DFT results

r2SCAN+rVV10 gives the reaction SiF4(g) → SiF3* + F* (dissociative adsorption) at the two atoms of one dimer (bare Si and bare Si) on (001)-oriented Si with an otherwise H-saturated 2×1 surface reconstruction (2.36 nm² supercell) (remark: so low a frequency is only rough) a lower bound on the imaginary barrier frequency ω‡ of 133 cm^-1.

r2SCAN+rVV10 predicts that the etch step (*O)3SiH + HCl(g) → (*O)2SiHCl + *OH (HCl breaking the Si-O back bond) on α-cristobalite SiO2(101) with 4.9 single silanols per nm² (1.63 nm² cell) (remark: so low a frequency is only rough) has a TS imag. freq. (lower limit) of 81 cm^-1.

r2SCAN+rVV10 predicts that the etch step (*GeH)(*Si)2Si(OH) + H2O(g) → (*Si)2Si(OH)2 + *GeH2 (H2O breaking the Si-Ge dimer bond) on Si0.5Ge0.5(100)-(2×1), with one H on each dimer atom (at the Si that starts bonded to O at 1.66, Si at 2.35, Si at 2.36 and Ge at 2.47 Å, whose 2.47 Å bond breaks, 1.22 nm² cell) (remark: one random arrangement of the alloy; so low a frequency is only rough) has a TS imag. freq. (lower limit) of 176 cm^-1.